Simulation summary

When the band of the O-H stretch of hydrogen-bonded OH bonded to Si (the lower in wavenumber of 2 such; one mode per cell) at the reacting site before the step O-SiHCl2* + H2O → O-SiHCl(OH)* + HCl (earlier: SiHCl3 binds at O-H and loses Cl as HCl) on amorphous SiO2 with 4.1 OH per nm² (1.5 nm² cell) is calculated with r²SCAN+rVV10 (remark: such values missed their lab check in r2SCAN+rVV10; one small patch, and a learned potential made the glass; rough for a hydrogen-bonded group), the anharmonic wavenumber (Morse estimate) is 3169 cm-1.
When the band of the O-H stretch of hydrogen-bonded OH bonded to two Hf (the higher in wavenumber of 2 such; one mode per cell) at the reacting site after the step O-H* + HfCl4 → O-HfCl3* + HCl on hydroxylated monoclinic HfO2(001), with 7.6 bridging OH per nm² (1.1 nm² cell) is calculated with r²SCAN+rVV10 (remark: such values missed their lab check in r2SCAN+rVV10; the product may have lower forms; rough for a hydrogen-bonded group), the anharmonic wavenumber (Morse estimate) is 3322 cm-1.
We ran r²SCAN+rVV10 on the band of the antisymmetric N-H stretch of hydrogen-bonded NH2 bonded to Si (the higher in wavenumber of 2 such; one mode per cell) at the reacting site after the step N-MoF5* + N2H4 → N-MoF4(NHNH2)* + HF (earlier: MoF6 binds at N-H and loses F as HF; one surface proton had also moved) on β-Si3N4(0001) with 6.0 NH2 and 6.0 NH per nm² (1.5 nm² cell) (remark: such values missed their lab check in r2SCAN+rVV10; the product may have lower forms; rough for a hydrogen-bonded group) and found that its anharmonic wavenumber (Morse estimate) is 3493 cm-1.
We ran r²SCAN+rVV10 on the band of the antisymmetric N-H stretch of weakly hydrogen-bonded NH2 bonded to Al and Hf (one mode per cell) at the reacting site after the step N-H* + Hf(NEtMe)4 → N-Hf(NEtMe)3* + HNEtMe on AlN(101̄0) with 1 ML NH₂ atop surface Al and 1 ML H atop surface N (one per site) (in-plane cell area of 0.9 nm²) (remark: noisy force constants; the product may have lower forms; rough for a hydrogen-bonded group) and found that its anharmonic wavenumber (Morse estimate) is 3269 cm-1.
When the band of the O-H stretch of weakly hydrogen-bonded OH bonded to two Al (mixed with the O-H stretch of hydrogen-bonded OH bonded to two Al; one mode per cell) at the reacting site before the step O-H* + O-MoF5* → (O)2MoF4* + HF (earlier: MoF6 binds at O-H and loses F as HF) on hydroxyl-covered (0001) face of alpha-Al₂O₃ with 15.3 bridged OH groups/nm² (in-plane cell area of 1.4 nm²) is calculated with r²SCAN+rVV10 (remark: such values missed their lab check in r2SCAN+rVV10; rough for a hydrogen-bonded group), the anharmonic wavenumber (Morse estimate) is 3606 cm-1.